Crystal; Space group; System; Method; Volume [Å³ per atom]
Al3AsBP3; P3m1; -; DFT (r2SCAN); 19
MgO6Sc2Sn; P-6m2; -; rigid-ion Morse (force field); 12
AgCa2CuLa2Pd2; Cm; at 1 GPa; MACE-MPA-0 (machine-learned potential); 25
Mo4Se10Ta; P1; -; r2SCAN+D3(BJ); 21